(110) orthorhombic TeO₂ surface [Ima2, no. 46], terminated by O over Te | DFT-r2SCAN | calculated band gap at the surface 3.22 eV
rhombohedral CdInPSe [R3m, no. 160], F on the Se site (F_Se) | DFT-HSE06 | (+/0) level relative to the valence band maximum 1.35 eV | (+/0) level's depth below the conduction band minimum 0.01 eV